Calculated properties

Compound & Symmetry & System & Theory & Nearest-neighbor distance of Mg at the dislocation core, charge state 0 [Å] & Löwdin charge on Mg at the dislocation core in charge state 0 [e] & Core-centre distance of the minimum-energy site, charge 0 [Å] & Excess Voronoi volume, in the undecorated dislocation core, of the lowest-energy site for defect charge 0 [%] \\
\hline
AlN & P63mc & interstitial Mg at the threading mixed (a+c) dislocation, Burgers vector 1/3⟨11-23⟩, line along [0001], glide plane (1-100), lowest core structure found, one defect per 10.0 Å of line & r2SCAN & 2.09 & 1.63 & 3.5 & 9.5 \\